{"compound": "InGaZnO4 (indium gallium zinc oxide)", "space_group": "P2/m, no. 10", "system": "lithium–tungsten defect pair (Li_Zn–W_In), Ga and Zn ordered in rows, charge +1, spin 1/2, on the In site with 6 O at a mean 2.19 Å, about C1 symmetry, nucleus: Zn with 4 O at 1.94 to 2.06 Å, 3.51 Å from the atom with the most spin", "method": "PBEsol on HSE06 geometries", "remark": "sensitive to the k-mesh", "⁶⁷Zn quadrupolar coupling constant CQ [MHz]": 10.5, "atomic spin population (Voronoi partitioning) [electrons]": 0.002}
{"compound": "wurtzite zinc(II) oxide", "system": "nitrogen–sulfur defect pair (N_O–S_O), charge +2, spin 1/2, about C1 symmetry, nucleus: Zn with 2 O at 1.85 to 1.86 Å, 1 N at 2.07 Å and 1 S at 2.38 Å, 2.07 Å from the atom with the most spin", "method": "r²SCAN on HSE06 geometries", "⁶⁷Zn quadrupolar coupling constant CQ [MHz]": 53.3, "atomic spin population (Voronoi partitioning) [electrons]": 0.051}
{"compound": "hexagonal La2O3", "space_group": "P-3m1", "system": "Zn on La's site, charge -2, spin 1/2, about Cs symmetry, nucleus: Zn with 3 O at 2.13 to 2.14 Å, part of the defect and with the most spin", "method": "PBEsol on HSE06 geometries", "remark": "this charge is never the stable one", "⁶⁷Zn quadrupolar coupling constant CQ [MHz]": 10.6, "atomic spin population (Voronoi partitioning) [electrons]": 0.426}
{"compound": "2H-aluminium nitride", "system": "hafnium–zinc defect pair (Hf_Al–Zn_Al), charge -1, spin 1/2, about Cs symmetry, nucleus: Zn with 4 N at 2.00 to 2.05 Å, part of the defect, 3.05 Å from the atom with the most spin", "method": "PBEsol on HSE06 geometries", "remark": "the sign means little, as η is near 1", "⁶⁷Zn quadrupolar coupling constant CQ [MHz]": -8.21}
{"compound": "α-aluminium oxide", "space_group": "R-3c, no. 167", "system": "zinc–zirconium defect pair (Zn_Al–Zr_Al), charge +1, spin 1/2, about C1 symmetry, nucleus: Zn with 5 O at 1.88 to 2.23 Å, part of the defect, 2.41 Å from the atom with the most spin", "method": "DFT-HSE06", "⁶⁷Zn quadrupolar coupling constant CQ [MHz]": 31.7, "quadrupolar asymmetry parameter ηQ": 0.39, "atomic spin population (Voronoi partitioning) [electrons]": 0.021, "atomic s spin population ρs (PAW sphere) [electrons]": -0.004, "p-projected spin magnetization within the atom's PAW sphere [electrons]": -0.005, "d-projected spin magnetization within the atom's PAW sphere [electrons]": 0.029}